Calculated properties

[r²SCAN] tetragonal NiCo4Si5 in P4/m, point defect Cu_Ni, 1 in 4 (remark: doubtful: the cells may differ in a second way, such as a distortion that only some of them made, so their differences needn't come from the stated change): average DOS within approximately ±0.4 eV of the Fermi level = 0.428 states/eV per atom, spin polarization ratio near the Fermi energy = -15.53 %, total magnetic moment per cell = 6.374 μ_B, largest atomic spin magnetic moment = 0.470 μ_B
[GAM] hexagonal Zn3Rh2Y in P6/mmm, neutral point defect V_Rh, 36-atom cell: average DOS within approximately ±0.4 eV of the Fermi level = 0.641 states/eV per atom